rev-vdW-DF2 predicts that HCHO adsorbed on Mo(110) with a precoverage of 2.9 (CH3)3CN nm⁻² (1.75 nm² surface supercell) (remark: this method missed its lab check on clean surfaces; the clean surface's cell may differ in width) has a coverage-induced change in adsorption energy from the clean surface (positive if weaker) of 0.24 eV.
optB88-vdW//rev-vdW-DF2 predicts that HCO on the (111) face of iridium precovered by N,N′-dimethylacetamidinate at 2.5 per nm² (1.61 nm² cell, Me-amd: N,N'-dimethylacetamidinate) (remark: the same calculation in rev-vdW-DF2 missed its lab check on clean surfaces; the clean surface's cell may differ in width) has a coverage-induced change in adsorption energy from the clean surface (positive if weaker) of -0.03 eV.